Simulation summary

compound & space group & functional & result \\
\hline
As$_{4}$Sc$_{2}$YZr & P2/m & r2SCAN meta-GGA & number of 4p electrons per arsenic atom in filled states 4.0; As 4p-band center vs. E$_{F}$ (occupied states) -3.23 eV \\
AsO$_{7}$Sc$_{3}$ & R3m & r2SCAN meta-GGA & number of 3d electrons per scandium atom in filled states 1.2; normalized first moment of the occupied Sc 3d projected density of states about the VBM -1.92 eV; number of 4s electrons per arsenic atom in filled states 0.5; normalized first moment of the occupied As 4s projected density of states about the VBM -8.29 eV; number of 4p electrons per arsenic atom in filled states 1.1; normalized first moment of the occupied As 4p projected density of states about the VBM -4.77 eV \\
AgB$_{3}$Ir$_{4}$ & Pmmm & r2SCAN meta-GGA & number of 5d electrons per iridium atom in filled states 7.9; Ir 5d-band center vs. E$_{F}$ (occupied states) -3.71 eV; number of 4d electrons per silver atom in filled states 9.8; Ag 4d-band center vs. E$_{F}$ (occupied states) -4.41 eV; number of 2p electrons per boron atom in filled states 2.5; B 2p-band center vs. E$_{F}$ (occupied states) -5.26 eV \\
Eu$_{2}$N$_{3}$Si & Cmce & r2SCAN meta-GGA & number of 2p electrons per nitrogen atom in filled states 4.2; N 2p-band center vs. E$_{F}$ (occupied states) -3.16 eV \\